{"formula": "strontium zirconate–Bi0.5La0.5InO3 heterointerface on a (001) KTaO3 substrate", "xc": "a dielectric-dependent hybrid + SOC", "remark": "this method failed a lab check: barrier for electrons", "conduction band discontinuity ΔEc (positive if higher in Bi0.5La0.5InO3) [eV]": -0.594}
{"formula": "hafnium silicate (110)/titanium carbide (100) stack", "xc": "r²SCAN+rVV10", "remark": "this method missed its lab check", "bulk static dielectric constant of the film material along the film normal": 11.4, "clamped-ion bulk permittivity of the film material in the film thickness direction": 3.66}
{"formula": "crystalline Ti3ZrC4 on amorphous HfSiO4", "xc": "r²SCAN", "remark": "a learned potential made the glass", "work function Φ of the detached electrode [eV]": 4.205, "unrelaxed W_sep [J/m2]": 1.125}
{"formula": "largely disordered Ti3Sr/a-Al2O3 gate stack, interfacial oxygen 4.5 nm⁻²", "xc": "r²SCAN", "remark": "a learned potential made the glass; this method failed its lab check", "WF_eff [eV]": 2.991}